Task: estimate the transition-state theory on RPBE result for a single Au adatom at a type-A step edge (square microfacet) of Co(0001) (remark: the same calculation in r2SCAN+rVV10 missed its lab check on barriers; only a scale, as the barrier is under 3 kT).
Answer: k_terrace per path for hopping (T = 100 °C) 8e+10 s⁻¹, k_terrace per path for hopping (T = 250 °C) 1.6e+11 s⁻¹ and k_terrace per path for hopping (T = 400 °C) 2.4e+11 s⁻¹

Task: estimate the transition-state theory on r2SCAN+rVV10 result for a single Mo adatom at a close-packed step, with Mg in every second site of its edge, of Mo(110) (remark: this method missed its lab check on barriers; the adatom is metastable, as it's lower once it enters or rearranges the surface; the slab's magnetism may be an artefact; the added element's arrangement is assumed).
Answer: k_terrace per path for hopping (T = 25 °C) 79 s⁻¹, k_terrace per path for hopping (T = 100 °C) 9600 s⁻¹, k_terrace per path for hopping (T = 250 °C) 2.3e+06 s⁻¹ and k_terrace per path for hopping (T = 400 °C) 4.8e+07 s⁻¹

Task: estimate the transition-state theory on r2SCAN+rVV10 with PBEsol's prefactor result for a lone rhodium adatom at a B step on Rh(111) whose edge has bismuth in every second site (remark: this method missed its lab check on barriers; the slab's magnetism may be an artefact; the added element's arrangement is assumed).
Answer: k_terrace per path for hopping (T = 25 °C) 2.6e+09 s⁻¹, k_terrace per path for hopping (T = 100 °C) 9.9e+09 s⁻¹ and k_terrace per path for hopping (T = 250 °C) 4.6e+10 s⁻¹

Q: What does transition-state theory on PBEsol with r2SCAN+rVV10's prefactor give for an isolated Co adatom at a close-packed step edge of Cu(100) (remark: the same calculation in r2SCAN+rVV10 missed its lab check on barriers)?
A: The k_terrace per path for hopping (T = 25 °C) is 0.48 s⁻¹, the k_terrace per path for hopping (T = 100 °C) is 190 s⁻¹, the k_terrace per path for hopping (T = 250 °C) is 170000 s⁻¹ and the k_terrace per path for hopping (T = 400 °C) is 7.2e+06 s⁻¹.

Q: What does transition-state theory on r2SCAN+rVV10 give for a single Ru adatom at a type-A step edge (square microfacet) of Ir(111) (remark: this method missed its lab check on barriers; functionals disagree on its spin)?
A: The k_terrace per path for hopping (T = 25 °C) is 1.2e+08 s⁻¹, the k_terrace per path for hopping (T = 100 °C) is 8.6e+08 s⁻¹, the k_terrace per path for hopping (T = 250 °C) is 8.3e+09 s⁻¹ and the k_terrace per path for hopping (T = 400 °C) is 2.9e+10 s⁻¹.

Q: What does transition-state theory on PBEsol give for a single Ru adatom at a B step (with a triangular microfacet), with Co in every third site of its edge, of Ru(0001) (remark: the same calculation in r2SCAN+rVV10 missed its lab check on barriers; functionals disagree on its spin; the added element's arrangement is assumed)?
A: The k_terrace per path for hopping (T = 25 °C) is 12 s⁻¹, the k_terrace per path for hopping (T = 100 °C) is 2500 s⁻¹, the k_terrace per path for hopping (T = 250 °C) is 1e+06 s⁻¹ and the k_terrace per path for hopping (T = 400 °C) is 2.9e+07 s⁻¹.